crystal & case & method & remark & E_m^vac along [1-10] for Si [eV] & E_m^vac along [11-4] for Si [eV] \\
\hline
Si self-diffusion along the Σ9 (221)[1-10] symmetric tilt grain boundary in diamond-cubic Si & charge 0 & DFT-PBEsol & not checked against measurements; not relaxed in its magnetic state; a lower path may exist & 0.27 & 0.68 \\